DFT results

1. wurtzite AlN alloyed with Lu at 25% of the cation sites, stress-free, Al36Lu12N48 SQS supercell, one configuration, monodomain: LDA (remark: not checked against measurements) elastic constant C11 305 GPa, elastic constant C12 145 GPa, elastic constant C13 130 GPa, elastic constant C33 249 GPa, elastic constant C44 93 GPa
2. gas-phase dissociative ionization e⁻ + Mg(iPr-amd) → Mg + iPr-amd⁺ (rearranged) + 2 e⁻, iPr-amd: N,N'-diisopropylacetamidinato: PBE0-D3(BJ)//ωB97X-D3(BJ) (remark: not checked against measurements) 0 K thermochemical limit for the reaction 8.11 eV
3. non-crystalline In–Ga–Zn oxide with [In]:[Ga]:[Zn] = 1:4:1, O atom (of a hydroxyl; neighbours Ga at 1.85 Å (which has 4 O), In at 2.22 Å (6 O); H at 0.969 Å; 0.97 Å from the defect) at interstitial H (charge +1; as a hydroxyl; nearest metals Ga at 2.5 Å, In at 2.7 Å, Ga at 2.8 Å, In at 3.1 Å and Ga at 3.2 Å): r²SCAN (remark: not checked against measurements; a learned potential made the glass; without the cell's charged background, about 0.2 eV higher per unit of positive charge; with the core hole its sign may differ) initial-state oxygen 1s core-electron binding energy minus its mean value in the film without defects 0.84 eV, O 1s binding energy shift in the initial-state approximation, relative to the same atom without the defect 1.44 eV
4. bare Mo(110), H2 adsorbed, 1.12 nm² cell: optB88-vdW//r²SCAN+rVV10 (remark: not checked against measurements) molecular adsorption energy, E(surface + molecule) − E(surface) − E(molecule) -0.35 eV